| Formula | Case | Theory | Remark | Hafnium 4f7/2 core-electron binding energy shift (ΔCEBE) from the same level in the substrate [eV] |
|---|---|---|---|---|
| am-HfO₂ with a surface OH concentration of 6.7 per nm² | surface Hf atom (bonded to 6 O, and to Cl of the adsorbate; 3.2 Å below the adsorbate-free surface's top heavy atom; one of 2 alike) beside reacted WCl6 (split into Cl5W (on Hf and O) and Cl (on Hf)), θ = 0.84 nm⁻² | HSE06 ΔSCF on r2SCAN+rVV10 geometries | its lab check passed, but had no case like this; one small patch, and a learned potential made the glass; other products may be lower; less sure for a transition metal in a compound | 0.76 |